First-principles data

Formula  Space group  Case  Method  Result
Pt4Ni5  C2/m, No. 12  -  DFT-r2SCAN  lattice constant a 8.353 Å; lattice constant b 3.690 Å; lattice constant c 7.972 Å; density 15.35 g/cm³; mean distance to the nearest neighbour 2.575 Å; β of the conventional cell 109.0 °
La2AlSi (1 0 0) surface  P2_1/m, No. 11  t_film = 5.8 Å  r2SCAN+D4  surface energy 1.16 J/m2
RbK2OCl  P4/mbm  -  MACE-MPA-0+D3(BJ) (machine-learned potential)  energy of formation -1.59 eV/atom
CaMg2Zn9 (1 0 0) surface  C2/m, No. 12  t_film = 4.2 Å  DFT-r2SCAN  mean distance to the nearest neighbour 2.609 Å; distance between the film's outermost nuclei 2.940 Å; shortest distance between two atoms 2.474 Å